{"compound": "zirconium orthogermanate", "space_group": "Cmmm, orthorhombic", "method": "SevenNet-0+D3(BJ) (machine-learned potential)", "lowest optical phonon frequency at Γ (imaginary shown as negative) [cm-1]": 123.3}
{"compound": "MgRuO4", "space_group": "I41/a", "method": "SevenNet-0 (machine-learned potential)", "lowest optical phonon frequency at Γ (imaginary shown as negative) [cm-1]": -93.08}
{"compound": "MnFeAu4Ga2", "space_group": "P4/mmm", "method": "LDA", "lowest optical phonon frequency at Γ (imaginary shown as negative) [cm-1]": -31.84}
{"compound": "GePb4S2Se3", "space_group": "R3m, rhombohedral", "method": "PET-OMat-S (machine-learned potential)", "lowest optical phonon frequency at Γ (imaginary shown as negative) [cm-1]": -55.48}